Computed values

formula, space group, case, method, ionization potential (IP) [eV]
In3P2As (100) surface, I-4m2, 6.3 Å thick film, PBE+D4, 5.12